{"compound": "clean Ru(0001)", "system": "C atom (in C14H18Ru; bonded to H, 2 C and Ru; one of 4 alike) of reacted Ru(EtCp)2 (rearranged), adsorption density 0.99 nm⁻²", "method": "PBEsol ΔSCF on r2SCAN+rVV10 geometries", "remark": "its lab check passed, but had no case like this; other products may be lower", "C 1s BE (vs. EF, one-point calibration to experiment) [eV]": 284.53}
{"compound": "amorphous multicomponent oxide with In, Ga and Zn cations in a mole ratio of 1:3:6", "system": "O atom (bonded to 1 In, 1 Ga and 2 Zn; 3.04 Å from the defect) at an O vacancy holding one H (charge +1; as H on metal; the missing O was bonded to 1 Ga and 2 Zn; nearest metals Zn at 1.8 Å, Ga at 1.8 Å, Ga at 2.8 Å, Zn at 2.9 Å and Zn at 3.4 Å)", "method": "HSE06 on r2SCAN geometries", "remark": "such values missed their lab check; a learned potential made the glass", "nuclear quadrupole coupling constant C_Q of ¹⁷O [MHz]": 1.62}